Computed values

A (001) slab of monoclinic hafnia in P2_1/c (5.2 Å thick film) was studied in HSE06@PBE, where its E_vac − E_VBM equals 8.33 eV.
Within MEAM (force field), Mn2FeNi in P4mm (remark: without LO-TO splitting) is found to have a highest Γ-point phonon frequency of 250 cm⁻¹.
Within HSE06, a sheet of NbSe2Br2 in P-1 (1 layer) is found to have a calculated minimum direct band gap of 2.023 eV.
The (11-20) surface of WC-type NbN in P-6m2 (11.7 Å film) was studied in r2SCAN+rVV10, where its E_vac − EF equals 4.23 eV. When NbN (phase not stated) is measured, the work function is 3.92 eV.
Within PBE, the point defect C_{N} in cubic zirconium mononitride (site fraction 1/16) is found to have a mean density of states in a window of roughly ±0.4 eV centred on EF of 0.321 states/eV per atom.
Within PBEsol, a (001) slab of Li4RhH4 in I4/m (4.1 Å thick film) is found to have a height difference between the highest and lowest nuclei in the film of 2.026 angstrom and a minimum atomic pair distance r_min of 1.703 angstrom.
Within LDA, molybdenum mononitride in P31c is found to have a lattice constant a of 5.652 angstrom and a lattice parameter c of 5.589 angstrom.
Within PW91, the neutral point defect V_{In} in Heusler LiAg2In (supercell size: 32 atoms) is found to have a mean density of states in a window of roughly ±0.4 eV centred on EF of 0.298 states/eV per atom.
Within PBEsol, the neutral point defect V_{Ge} (9-fold site) in Pd4GeSi in P-6 (36-atom host supercell, chemical potentials taken from the elemental phases) is found to have a formation energy E_f of 2.45 eV.
Within PBE+D3(BJ), a neutral S vacancy (site 4 of 6) in Nb2S3Se in P3m1 (36-atom cell) (remark: doubtful) is found to have a mean density of states in a window of roughly ±0.4 eV centred on EF of 0.634 states/eV per atom.
A neutral Zn vacancy in K4ZnPAs in R3m (28-atom cell, from the pure elements) was studied in LDA (remark: doubtful: it includes the strain energy of another functional's geometry), where its formation energy E_f equals 1.73 eV.
Within r2SCAN, Fe2CoNi2 in I4/mmm is found to have a mean density of states in a window of roughly ±0.4 eV centred on EF of 0.813 states/eV per atom, a spin polarization P close to the Fermi level of -65.43 % and a max. atomic spin moment ms of 2.843 Bohr magnetons.
A (0001) slab of Fe2Ni in P-3m1 (7.4 Å thick film) was studied in PBE, where its mean density of states in a window of roughly ±0.2 eV centred on EF equals 1.252 states/eV per atom, its spin polarization P close to the Fermi level equals -76.79 % and its max. atomic spin moment ms equals 2.973 Bohr magnetons.
Co4CuSi7 in P-43m was studied in PBE, where its mean density of states in a window of roughly ±0.4 eV centred on EF equals 0.481 states/eV per atom and its formation energy referenced to the Fm-3m phases of CoSi2 and CoCu2 equals -24.24 meV/atom.
The neutral point defect V_{Se} in Zn2SSe in P3m1 ((0001) biaxial strain ε = -3%, 36-atom cell, relative to the pure elements) was studied in r2SCAN (remark: doubtful: it includes the strain energy of another functional's geometry), where its formation energy E_f equals 3.20 eV.
Al substituting for Sn in PbSnF4 in C2221 (1 in 4) was studied in HSE06, where its calculated widest gap in the density of states around EF equals 2.904 eV, its calculated gap between the highest occupied and lowest unoccupied levels equals 0.607 eV and its max. atomic spin moment ms equals 0.161 Bohr magnetons. Measurements on undoped PbSnF4 (fluorite, Fm-3m) find a band gap of 3.5 eV (quenched to room temperature).
A (010) slab of HgPb2Sn in Cm (5.1 Å thick film) was studied in r2SCAN, where its E_vac − EF equals 4.08 eV.
Within PET-OMAD-S (machine-learned potential), SbInSe2Te in Cm (remark: doubtful: it includes the strain energy of another functional's geometry) is found to have a formation energy of -0.30 eV per atom.
Within PBEsol, the neutral point defect Zr_{Hg} in Zr4CuHg in P4/mmm (supercell size: 24 atoms) is found to have a mean density of states in a window of roughly ±0.4 eV centred on EF of 0.927 states/eV per atom.
Within MACE-MPA-0 (machine-learned potential), Tl6TaNbSe8 in P-43m is found to have a formation energy of -0.60 eV per atom.
Within PBEsol, Ta2NbVN4 in P3m1 is found to have a lattice constant a of 2.912 angstrom and a lattice parameter c of 21.70 angstrom.
A sheet of Ge2TeSe was studied in HSE06, where its E_vac − E_VBM equals 4.52 eV.
Within SevenNet-l3i5 (machine-learned potential), Pb substituting for Ga in Ga4Sb3P in P-43m (1 in 16) is found to have a ΔE_sub of 0.62 eV.
Within PBEsol, a (11-20) slab of H-phase Ti2AlN (7.4 Å thick film) is found to have a mean density of states in a window of roughly ±0.2 eV centred on EF of 0.642 states/eV per atom.
The point defect O_{N} (next to 6 Nb) in TaNb3N4 in P-6m2 (doped with 25% oxygen) was studied in PW91, where its mean density of states in a window of roughly ±0.4 eV centred on EF equals 0.371 states/eV per atom.
Within rVV10, GeSi5 in Cmc2_1 is found to have a calculated widest gap in the density of states around EF of 0.496 eV and a calculated gap between the highest occupied and lowest unoccupied levels of 0.496 eV.
The (100) surface of TiNbGe2Si2 in C2 (4.3 Å film) was studied in PBE (remark: doubtful: it includes the strain energy of another functional's geometry), where its γ_surf equals 1.41 J/m^2.
MoNbAs2 in P-3m1 was studied in RPBE, where its mean density of states in a window of roughly ±0.2 eV centred on EF equals 0.450 states/eV per atom and its mean carrier speed at the Fermi energy equals 4.194 10⁵ m/s.
Within r2SCAN, a neutral Ta vacancy in a sheet of TaS2 (36-atom cell) is found to have an E_vac − EF of 5.32 eV.
A sheet of Zr2SnPtS8 in C2/m (1 layer) was studied in PBE+D3(BJ), where its CBM depth below vacuum equals 5.41 eV.
A (11-20) slab of GePbCSn in P3m1 (4.0 Å thick film) was studied in PBEsol, where its mean nearest-neighbour distance equals 2.231 angstrom, its height difference between the highest and lowest nuclei in the film equals 3.265 angstrom and its minimum atomic pair distance r_min equals 2.071 angstrom.
The (10-10) surface of wurtzite InP in P63mc (14.5 Å film) was studied in PBE, where its γ_surf equals 0.52 J/m^2. Experimentally, InP (F-43m) has a surface energy of 0.86 J/m² (single crystal, (110) face, indentation bend fracture).